Calculated properties

With r2SCAN+rVV10, we obtain for the reaction GeCl4(g) → GeCl3* + Cl* (dissociative adsorption) at two neighbouring top atoms (bare Si and bare Si) on otherwise H-terminated Si(111) (surface supercell of 1.15 nm²) a Ge-Si bond length of the newly formed bond in the product of 2.41 Å and a Cl-Si bond length of the newly formed bond in the product of 2.08 Å.
With r2SCAN+rVV10, we obtain for the reaction GeH4(g) → GeH3* + H* (dissociative adsorption) at the two atoms of one dimer (bare Si and bare Si) on clean 2×1 surface of pseudomorphic Si₀.₅Ge₀.₅(001) with the Si in-plane lattice parameter (in-plane strain −2.0%) (surface supercell of 2.36 nm²) (remark: one random arrangement of the alloy) a Ge-Si bond length of the newly formed bond in the product of 2.37 Å and a H-Si bond length of the newly formed bond in the product of 1.49 Å.